Simulation summary

Within rVV10, trigonal YAgS2 [P3m1, trigonal] is found to have a theoretical widest gap near the Fermi level of 2.056 eV and a theoretical gap between filled and empty levels of 2.056 eV.
orthorhombic Mg2BiAsO6 [Cmcm, orthorhombic] was studied in HSE06, where its theoretical widest gap near the Fermi level equals 4.863 eV and its theoretical gap between filled and empty levels equals 4.863 eV.
Ge replacing Si (Ge_Si) in monoclinic ordered BeSiP1.5As0.5 [C2, monoclinic] (substitution level 1/16) was studied in HSE06, where its theoretical widest gap near the Fermi level equals 1.641 eV and its theoretical gap between filled and empty levels equals 1.641 eV.
Within r2SCAN+rVV10, rhombohedral ZnIn2TiO6 [R3, rhombohedral] is found to have a theoretical widest gap near the Fermi level of 2.873 eV and a theoretical gap between filled and empty levels of 2.873 eV.
Within HSE06+D3(BJ), a neutral S-on-Te antisite (site 2 of 3) in In8Te3Se4S [P3m1] (48-atom cell) is found to have a theoretical widest gap near the Fermi level of 0.838 eV and a theoretical gap between filled and empty levels of 0.838 eV.
Se replacing S (Se_S) (4-fold site) in triclinic MgS2O7 [P-1, triclinic] (substitution level 1/8) was studied in MGGAC, where its theoretical widest gap near the Fermi level equals 5.638 eV and its theoretical gap between filled and empty levels equals 5.638 eV.
Neutral antisite Pt on the S sublattice (Pt_S) (next to 3 Sn) in rhombohedral Sn3PtS8 [R-3m, rhombohedral] (24-site supercell) was studied in rev-vdW-DF2, where its theoretical widest gap near the Fermi level equals 0.609 eV and its theoretical gap between filled and empty levels equals 0.609 eV.
As replacing Se (As_Se) in hexagonal YSeF [P63/mmc, hexagonal] (substitution level 1/8) was studied in BLYP (remark: doubtful: the moment doesn't fit the electron count, so bands are partly filled on this k-mesh), where its theoretical widest gap near the Fermi level equals 1.250 eV and its theoretical gap between filled and empty levels equals 0.000 eV.
Within r2SCAN, Rh replacing Ti (Rh_Ti) in ilmenite NiTiO3 [R-3, rhombohedral] (substitution level 1/8) (remark: not the ground state) is found to have a theoretical widest gap near the Fermi level of 1.452 eV and a theoretical gap between filled and empty levels of 0.000 eV.
I substituting for Se in Cs2AgNbSe4 [C2/c] (1 in 16) was studied in HSE06, where its theoretical widest gap near the Fermi level equals 1.317 eV, its theoretical gap between filled and empty levels equals 1.294 eV, its net spin moment of the cell equals 1 μB and its largest spin moment on one atom equals 0.663 μB.
cubic Sr2GaTaO6 [Fm-3m, cubic] was studied in HSE06, where its theoretical widest gap near the Fermi level equals 5.538 eV and its theoretical gap between filled and empty levels equals 5.538 eV.
Neutral antisite Se on the Hg sublattice (Se_Hg) in orthorhombic ordered Cd0.5Hg0.5Se0.25Te0.75 [Amm2, orthorhombic] (32-site supercell) was studied in HSE06, where its theoretical widest gap near the Fermi level equals 0.890 eV and its theoretical gap between filled and empty levels equals 0.890 eV.
Neutral antisite S on the Se sublattice (S_Se) (site 2 of 3) in rhombohedral Cd3Zn4S4Se3 [R3m, rhombohedral] (42-site supercell) was studied in PBEsol (remark: doubtful: it relaxed to a cell whose proportions differ from the given one's by over 8%), where its theoretical widest gap near the Fermi level equals 0.919 eV and its theoretical gap between filled and empty levels equals 0.919 eV.
Pb replacing Sn (Pb_Sn) in orthorhombic SnTe [Pnma, orthorhombic] (substitution level 1/16) was studied in r2SCAN+rVV10, where its theoretical widest gap near the Fermi level equals 0.334 eV and its theoretical gap between filled and empty levels equals 0.334 eV. When undoped SnTe (rock salt) is measured, the band gap is 0.18 eV (300 K, direct).
Se replacing Br (Se_Br) (5-fold site) in tetragonal Rb2HfClBr5 [I4mm, tetragonal] (substitution level 1/20) was studied in HSE06, where its theoretical widest gap near the Fermi level equals 1.905 eV, its theoretical gap between filled and empty levels equals 1.905 eV, its net spin moment of the cell equals 1 μB and its largest spin moment on one atom equals 0.597 μB.
Neutral antisite Ga on the In sublattice (Ga_In) in tetragonal ordered In0.25Ga0.75P [P-4m2, tetragonal] (32-site supercell) was studied in LDA, where its theoretical widest gap near the Fermi level equals 1.078 eV and its theoretical gap between filled and empty levels equals 1.078 eV.
A neutral Al-site vacancy (V_Al) (site 2 of 3) in tetragonal ordered AlP0.4Sb0.6 [I-4m2, tetragonal] (50-site supercell) was studied in TPSSh, where its theoretical widest gap near the Fermi level equals 0.414 eV, its theoretical gap between filled and empty levels equals 0.000 eV, its net spin moment of the cell equals 1 μB and its largest spin moment on one atom equals 0.112 μB.
Within r2SCANh+SOC, Zn7S4Te3 [R3m] is found to have a theoretical widest gap near the Fermi level of 0.916 eV and a theoretical gap between filled and empty levels of 0.916 eV.
Within WC, a neutral Y-site vacancy (V_Y) (site 3 of 3) in monoclinic ordered Y3Ta0.5Nb0.5O7 [C2/m, monoclinic] (44-site supercell) is found to have a theoretical widest gap near the Fermi level of 2.590 eV and a theoretical gap between filled and empty levels of 0.322 eV.
Se substituting for S in Al2SiS [I-42d] (25% Se) was studied in HSE06, where its theoretical widest gap near the Fermi level equals 1.700 eV and its theoretical gap between filled and empty levels equals 1.700 eV.
Within HSE06, a neutral Ge interstitial (Ge_i) in monoclinic Ge2Si9C [Cm, monoclinic] (36-site supercell) is found to have a theoretical widest gap near the Fermi level of 0.350 eV and a theoretical gap between filled and empty levels of 0.350 eV.
Within HSE06, a neutral Pb-site vacancy (V_Pb) in trigonal Pb2GeBr6 [P-31m, trigonal] (27-site supercell) is found to have a theoretical widest gap near the Fermi level of 2.638 eV and a theoretical gap between filled and empty levels of 0.000 eV.
A neutral Se vacancy in C3Se2Cl4 [P21/m] (36-atom cell) was studied in HSE06+D3(BJ), where its theoretical widest gap near the Fermi level equals 1.955 eV and its theoretical gap between filled and empty levels equals 1.955 eV.
trigonal Cd4Hg2SeTe5 [P3m1, trigonal] was studied in r2SCAN+D4, where its theoretical widest gap near the Fermi level equals 0.351 eV and its theoretical gap between filled and empty levels equals 0.351 eV.
Within HSE06, Te replacing S (Te_S) (site 5 of 5) in trigonal HgZn5S5Se [P3m1, trigonal] (substitution level 1/20) is found to have a theoretical widest gap near the Fermi level of 2.022 eV and a theoretical gap between filled and empty levels of 2.022 eV.
Within DD-r2SCANH, cubic AgBC4N4 [P-43m, cubic] is found to have a theoretical widest gap near the Fermi level of 8.527 eV and a theoretical gap between filled and empty levels of 8.527 eV.
Within HSE06, Ge replacing Ga (Ge_Ga) (site 2 of 2) in triclinic ordered AgCd0.5Zn1.5GaS4 [P1, triclinic] (substitution level 1/4) is found to have a theoretical widest gap near the Fermi level of 1.416 eV, a theoretical gap between filled and empty levels of 0.497 eV, a net spin moment of the cell of 1 μB and a largest spin moment on one atom of 0.187 μB.
Within r2SCAN0, a neutral S-site vacancy (V_S) (next to 4 Sc) in cubic Sc5CuS8 [F-43m, cubic] (28-site supercell) (remark: doubtful) is found to have a theoretical widest gap near the Fermi level of 1.625 eV.
Vanadium replacing Si (site 1 of 2) in monoclinic SiO2 [C2/c, monoclinic] (V doping level: 16.7%) was studied in TASK (remark: doubtful), where its theoretical widest gap near the Fermi level equals 3.307 eV. Measurements on undoped SiO2 (amorphous, fused silica) find a band gap of 8.9 eV.
Within DD-r2SCANH, Te replacing Po (Te_Po) in tetragonal HgAl2Po4 [I-4, tetragonal] (substitution level 1/20) is found to have a theoretical widest gap near the Fermi level of 1.055 eV and a theoretical gap between filled and empty levels of 1.055 eV.
Within DD-r2SCANH, Rh replacing Mg (Rh_Mg) in β-NaFeO2-type MgSiN2 (substitution level 1/8) is found to have a theoretical widest gap near the Fermi level of 3.356 eV, a theoretical gap between filled and empty levels of 3.356 eV, a net spin moment of the cell of 1 μB and a largest spin moment on one atom of 0.752 μB. Experiment gives undoped MgSiN2 (Pna21) a band gap of 5.6 eV (X-ray emission and absorption).
Within PBEsol, Cd replacing Na (Cd_Na) (site 1 of 2) in monoclinic Na2ZnO2 [P21/c, monoclinic] (substitution level 1/16) is found to have a theoretical widest gap near the Fermi level of 1.052 eV and a theoretical gap between filled and empty levels of 0.000 eV.